Simulation summary

[transition-state theory on RPBE//r2SCAN+rVV10] Cl-covered Si(001)-2×1, reaction P(SiH3)3(g) + Cl* → P(SiH3)2* + SiH3Cl(g) (exchange with a surface group; the two bonds swap partners) at a surface Si atom, 2.36 nm² cell (remark: not checked against measurements): log10 of the number of barrier crossings per second per free site from the gas at 1 Torr and 400 °C = -24.0, log10 of the number of barrier crossings per second per free site from the gas at 1 Torr and 600 °C = -18.8, log10 of the number of barrier crossings per second per free site from the gas at 1 Torr and 800 °C = -15.4, log10 of the number of barrier crossings per second per free site from the gas at 1 Torr and 1000 °C = -13.1
[DFT-r2SCAN] InAlP2 (P-4m2) with S on 3.12% of the P sites (6.8×10²⁰ cm⁻³), ordered alloy, periodic array of neutral dopants, at the undoped r2SCAN lattice, no spin-orbit coupling (remark: the same calculation in HSE06 missed its lab check): theoretical change in Eg with doping (host-like valence edge to host-like conduction edge) = 0.010 eV
[rev-vdW-DF2] Rh(111) (clean), band of the antisymmetric N-C stretch of CH3 bonded to N (mixed with the rock of CH3 bonded to N; the higher in wavenumber of 2 such; one mode per cell) at the reacting site before the step NMe2* + H* → HNMe2 (earlier: HNMe2 dissociates at a bond to H), 1.0 nm² cell: d_avg of the bonds involved in the stretching mode = 1.471 angstrom
[DFT-r2SCAN] amorphous In-Ga oxide (In:Ga = 3:1), O atom (bonded to 3 In and 1 Ga; 2.90 Å from the defect) at an O vacancy (charge +2; the missing O was bonded to 3 In and 1 Ga; nearest metals In at 1.9 Å, In at 2.2 Å, Ga at 2.4 Å, In at 2.6 Å and In at 3.3 Å) (remark: such values missed their lab check; a learned potential made the glass; the sign means little, as η is near 1): ¹⁷O quadrupolar coupling constant C_Q = -1.75 MHz, EFG asymmetry parameter η = 0.98
[RPBE on r2SCAN geometries] Re (P6_3/mmc), Mn diffusion by exchange with a vacancy, on Re's site, paired with a vacancy of Re (remark: not checked against measurements): migration barrier in all three dimensions = 1.52 eV, highest transition-state energy among the impurity hops, referenced to the ground-state impurity–vacancy complex = 1.18 eV, solute–vacancy binding enthalpy at 0 K (positive when the pair is bound) = 0.08 eV
[r2SCAN+rVV10] one adsorbed Si atom on the bare (110) surface of RuO2 (remark: this method missed its lab check on barriers; the slab's magnetism may be an artefact): Ed (hopping, easiest direction) = 0.536 eV, hopping diffusion barrier E_hop along the next-easiest direction after the easiest = 1.492 eV
[r2SCAN+rVV10] MgZnSe2 (P-4m2), Pd interstitial (Pd_i), an ordered alloy (remark: this charge state isn't settled): palladium Bader net charge at a total defect charge of +2 = 0.22 e
[r2SCAN+rVV10] Sb_4 supported on β-Si3N4 (10-10) with 4.5 NH2 per nm² and 4.5 NH per nm², lowest flat-lying form: minimum Sb–Sb distance within the cluster = 2.73 angstrom, shortest bond length to surface N = 2.32 angstrom, net Bader charge of the cluster = -0.10 e, total Hirshfeld spin moment of the cluster = 0.0 μ_B, cluster–substrate binding energy excluding the relaxation of the detached cluster (positive = bound) = 1.54 eV
[DFT-r2SCAN] O-vacancy defect near the interface of an amorphous ZrO2 film on amorphous SiO2, 2.0 Å into the amorphous ZrO2 from interface 2, at a site bonded to 3 Zr, Fermi level at the VBM of amorphous ZrO2, against O2 molecules (remark: one site in one model; a lower structure may be missing; not checked against measurements): E_form(q = +2) = -1.82 eV
[DFT-r2SCAN] Cu (Fm-3m), cleavage through a sheet of Sn on Cu sites in the (111) plane, 6.03 Sn per nm² or 1 per 3 primitive cells of the plane, neutral cell, cut between atomic planes 2.06 Å apart, with Sn on the relaxed surface after cleaving: work function (of the face with Sn) = 4.29 eV
[r2SCAN-D4 on a saddle from the learned potential OrbMol-v2] vapor-phase N2H4 addition to CrO2Cl2 producing CrO(NH2NH)(OH)Cl2 (remark: not checked against measurements; DFT didn't confirm this saddle): singlet TS electronic energy with respect to the isolated reactants = 50.3 kJ mol⁻¹
[PBEsol on HSE06 geometries] α-Al2O3 (R-3c), C–Ca complex (CAl–CaAl), charge +1, spin 1/2, about C1 symmetry, nucleus: Ca with 6 O at 2.08 to 2.34 Å, part of the defect, 2.08 Å from the atom with the most spin (remark: a lower, rearranged state exists): ⁴³Ca quadrupolar coupling constant CQ = -4.85 MHz, N↑ − N↓ in the atom's Voronoi cell = 0.015 electrons
[PBE0-D3(BJ)/SMD//B3LYP-D4] hydrolytic cleavage of the titanium–oxygen bond of the TiO2 model compound Ti(OH)3-OTi(OH)3 by H3O⁺ in aqueous acid, 2 further explicit waters, etchant at 1 mol/L, hydrolysis (remark: this method missed its lab check; the metal has fewer neighbors than in many solids, so may react far more easily than its film; the metal may hold too few waters; ωB97M-V's barriers on metals are below measured ones; forms with a further bridge, which can be much lower, were left out): Gibbs free energy barrier at 25 °C (largest rise from the reactants or any preceding minimum) = 38.0 kJ mol⁻¹, log10 of the Eyring rate constant per bond (s⁻¹) at 25 °C and 1 M etchant = 6.1
[DD-r2SCAN] MgO (Fm-3m), Mg-site Pd (PdMg), net spin 2 μB at charge 0 and 1 μB at charge -1 (remark: such values missed their lab check): PL FWHM (0 K, electron capture, initial charge 0) = 0.73 eV, FWHM at 0 K of the luminescence from hole capture by a centre of charge -1 = 0.72 eV
[RPBE//rev-vdW-DF2] MoF2_ads → MoF_ads + F_ads on silicon-terminated Mo5Si3(110) (remark: this method puts whole depositions too far uphill): reaction energy for separately adsorbed reactants and products = -0.61 eV
[DFT-r2SCAN] O_i in low-density a-InGaZnO4 (ρ = 5.24 g/cm³), at a site where it rests at charge 0 as a peroxide ion, with O bonded to Ga at 1.93 Å, Zn at 2.25 Å, In at 2.48 Å, and O bonded to Zn at 2.11 Å, In at 2.15 Å, Zn at 2.38 Å (remark: a learned potential made the glass; not checked against measurements, and a related check on crystals missed; a single hole may be bound too weakly; one site in one model; includes a lasting rearrangement of the glass; a lower form of another sort isn't counted): (-1/-2) charge transition level below the CBM = 1.24 eV, (-1/-2) charge transition level above the VBM = 0.26 eV